Calculated properties

With harmonic transition-state theory on rev-vdW-DF2, we obtain for loss of one H atom from adsorbed SiHCH3 to the surface, forming SiCH3* and H*, on Si-terminated Mo5Si3(110) (remark: this method missed its lab check on barriers) a lg(k_fwd/s⁻¹) at 200 °C of 9.7, a lg(k_fwd/s⁻¹) at 300 °C of 10.2, a lg(k_fwd/s⁻¹) at 400 °C of 10.6 and a log₁₀(k_−1/s⁻¹), reverse step, per site with θ = 1 for each reacting adsorbate, T = 300 °C of 7.1.